First-principles data

* Ge3CO8 [C2]: SevenNet-0 (machine-learned potential) (remark: without LO-TO splitting) ω_max(Γ) 1014 1/cm
* magnesium gallium bismuth oxide (Mg2GaBiO6) [R3]: r2SCAN lowest zone-center optical phonon frequency (negative if imaginary) 180.2 1/cm
* SiTe2F5 [C2/m]: rVV10 E_form -2.26 eV/atom
* Sc2Zr2FeRuCo2 [I4mm], -1.2% (001) biaxial strain: r2SCAN calculated band-gap energy 0.00 eV